{"formula": "trigonal Mg5ZnO6", "sg": "#164", "case": "neutral Mg vacancy (V_Mg) (site 2 of 3), supercell of 48 atoms", "xc": "PBEsol", "remark": "doubtful: the moment doesn't fit the electron count, so bands are partly filled on this k-mesh", "net spin moment of the cell [μB]": 1.758, "largest spin moment on one atom [μB]": 0.243}
{"formula": "hexagonal SrTa4O11", "sg": "#182", "case": "substitutional Ca impurity at the Ta site (Ca_Ta) (site 2 of 2), 1 out of 8", "xc": "optB88-vdW", "net spin moment of the cell [μB]": 2.985, "largest spin moment on one atom [μB]": 0.400}
{"formula": "AlSb", "sg": "F-43m", "case": "Pb substituting for Al, 1 in 27", "xc": "PBEsol", "remark": "doubtful", "net spin moment of the cell [μB]": 0.201, "largest spin moment on one atom [μB]": 0.017}
{"formula": "hexagonal LiMnBO3", "case": "substitutional Pb impurity at the Li site (Pb_Li), 1 out of 6", "xc": "PBEsol", "remark": "not the ground state", "net spin moment of the cell [μB]": 29, "largest spin moment on one atom [μB]": 4.144}
{"formula": "rhombohedral RbK2SbBr6", "sg": "#146", "case": "neutral Sb vacancy (V_Sb), supercell of 40 atoms", "xc": "MGGAC", "net spin moment of the cell [μB]": 2.97, "largest spin moment on one atom [μB]": 0.377}
{"formula": "Ba2Zr3O8", "sg": "C2/m", "case": "neutral Ba vacancy, 26-atom cell", "xc": "PBEsol", "remark": "doubtful: the cell isn't fully relaxed", "net spin moment of the cell [μB]": 2, "largest spin moment on one atom [μB]": 0.485}
{"formula": "tetragonal CsCuC2", "sg": "#131", "case": "substitutional P impurity at the C site (P_C), 1 out of 16", "xc": "GAM", "net spin moment of the cell [μB]": 1, "largest spin moment on one atom [μB]": 0.236}
{"formula": "cassiterite (SnO2)", "case": "substitutional Cu impurity at the Sn site (Cu_Sn), 1 out of 8", "xc": "r2SCAN+rVV10", "net spin moment of the cell [μB]": 1.033, "largest spin moment on one atom [μB]": 0.631}
{"formula": "chalcopyrite AgInS2", "sg": "I-42d", "case": "Rh substituting for Ag, 1 in 8", "xc": "r2SCAN", "net spin moment of the cell [μB]": 2.074, "largest spin moment on one atom [μB]": 1.352}
{"formula": "monoclinic Co2Pt2Ni3", "sg": "#12", "case": "neutral C interstitial (C_i), supercell of 28 atoms", "xc": "HSE06", "net spin moment of the cell [μB]": 30, "largest spin moment on one atom [μB]": 2.333}
{"formula": "rhombohedral SbSeCl", "sg": "#166", "case": "substitutional Ge impurity at the Sb site (Ge_Sb), 1 out of 8", "xc": "mTASK", "net spin moment of the cell [μB]": 0.996, "largest spin moment on one atom [μB]": 0.248}
{"formula": "tetragonal ZrPtIn5", "sg": "#123", "case": "substitutional Fe impurity at the Pt site (Fe_Pt), 1 out of 4", "xc": "r2SCAN", "remark": "doubtful", "net spin moment of the cell [μB]": 1.657}
{"formula": "U2Ir2Sn", "sg": "P4/mbm", "case": "neutral Sn vacancy, 30-atom cell", "xc": "PBEsol", "remark": "doubtful", "net spin moment of the cell [μB]": 9.009}
{"formula": "monoclinic Mg8PSe7", "sg": "#8", "case": "dopants far apart", "xc": "PBEsol", "net spin moment of the cell [μB]": 2, "largest spin moment on one atom [μB]": 0.442, "interaction energy of the pair (negative for attraction) [eV]": -0.037}
{"formula": "tetragonal ScAg2GaS4", "sg": "#82", "case": "substitutional Pb impurity at the Ga site (Pb_Ga), 1 out of 5", "xc": "r2SCAN", "net spin moment of the cell [μB]": 1, "largest spin moment on one atom [μB]": 0.133}
{"formula": "hexagonal SrHOI", "sg": "#186", "case": "substitutional S impurity at the I site (S_I), 1 out of 8", "xc": "r2SCAN+rVV10", "net spin moment of the cell [μB]": 0.990, "largest spin moment on one atom [μB]": 0.733}
{"formula": "monoclinic Li2SnGeS4", "sg": "#8", "case": "substitutional Ga impurity at the Sn site (Ga_Sn), 1 out of 4", "xc": "WC", "remark": "doubtful", "net spin moment of the cell [μB]": 0.333, "largest spin moment on one atom [μB]": 0.074}
{"formula": "B4 MgSe", "case": "substitutional P impurity at the Se site (P_Se), 1 out of 24", "xc": "MGGAC", "net spin moment of the cell [μB]": 0.994, "largest spin moment on one atom [μB]": 0.314}
{"formula": "monoclinic Sc3AlO6", "sg": "#12", "case": "substitutional Zr impurity at the Sc site (Zr_Sc) (5-fold site), 1 out of 12", "xc": "optPBE-vdW", "net spin moment of the cell [μB]": 0.999, "largest spin moment on one atom [μB]": 0.486}
{"formula": "LiC2HO2", "sg": "P-1", "case": "N substituting for O (site 2 of 2), 1 in 16", "xc": "r2SCAN+D3(BJ)", "remark": "doubtful: the cell isn't fully relaxed", "net spin moment of the cell [μB]": 1, "largest spin moment on one atom [μB]": 0.471}
{"formula": "2H-WSe2", "case": "substitutional Ru impurity at the W site (Ru_W), 1 out of 8", "xc": "DD-r2SCANH", "net spin moment of the cell [μB]": 2, "largest spin moment on one atom [μB]": 0.804}
{"formula": "monoclinic ordered Ga0.875Al0.125As", "sg": "#8", "case": "neutral As antisite on the Ga site (As_Ga) (site 3 of 7), supercell of 48 atoms", "xc": "WC", "net spin moment of the cell [μB]": 0.094, "largest spin moment on one atom [μB]": 0.009}
{"formula": "Bi2O2Se", "sg": "I4/mmm", "case": "Nb substituting for Bi, 1 in 10", "xc": "mBEEF", "net spin moment of the cell [μB]": 1.926, "largest spin moment on one atom [μB]": 1.277}
{"formula": "monoclinic KLaTi2O6", "sg": "#12", "case": "substitutional N impurity at the O site (N_O) (4-fold site), 1 out of 18", "xc": "r2SCAN", "net spin moment of the cell [μB]": 1, "largest spin moment on one atom [μB]": 0.699}
{"formula": "trigonal CsRbCd2P2", "sg": "#164", "case": "substitutional Ge impurity at the P site (Ge_P), 1 out of 8", "xc": "r2SCAN+rVV10", "remark": "doubtful: the moment doesn't fit the electron count, so bands are partly filled on this k-mesh", "net spin moment of the cell [μB]": 0.556, "largest spin moment on one atom [μB]": 0.177}
{"formula": "orthorhombic SiO2", "sg": "#72", "case": "substitutional Ir impurity at the Si site (Ir_Si) (site 1 of 2), 1 out of 12", "xc": "SCAN+rVV10", "net spin moment of the cell [μB]": 0.998, "largest spin moment on one atom [μB]": 0.634}
{"formula": "tetragonal Na2LiTaS4", "sg": "#111", "case": "substitutional Zr impurity at the Ta site (Zr_Ta), 1 out of 4", "xc": "AM05", "net spin moment of the cell [μB]": 1, "largest spin moment on one atom [μB]": 0.195}
{"formula": "gamma-Mg2GeO4", "case": "substitutional P impurity at the Ge site (P_Ge), 1 out of 8", "xc": "PBEsol", "remark": "doubtful", "net spin moment of the cell [μB]": 0.266, "largest spin moment on one atom [μB]": 0.007}
{"formula": "cubic Ba2MgRuO6", "sg": "#225", "case": "substitutional Fe impurity at the Mg site (Fe_Mg), 1 out of 4", "xc": "HISS", "remark": "not the ground state", "net spin moment of the cell [μB]": 14, "largest spin moment on one atom [μB]": 4.236}
{"formula": "pseudo-hollandite TlCr5Se8", "case": "neutral Se vacancy (V_Se) (site 4 of 4), supercell of 28 atoms", "xc": "r2SCAN+rVV10", "net spin moment of the cell [μB]": 32, "largest spin moment on one atom [μB]": 3.515}
{"formula": "triclinic CsAg3Br6", "sg": "#1", "case": "neutral Ag vacancy (V_Ag) (6-fold site), supercell of 30 atoms", "xc": "PBEsol", "remark": "doubtful: the moment doesn't fit the electron count, so bands are partly filled on this k-mesh", "net spin moment of the cell [μB]": 0.535, "largest spin moment on one atom [μB]": 0.089}
{"formula": "wolframite InTaO4", "case": "substitutional P impurity at the O site (P_O) (next to 1 In and 2 Ta), 6.25% P doping", "xc": "r2SCAN", "net spin moment of the cell [μB]": 1, "largest spin moment on one atom [μB]": 0.429}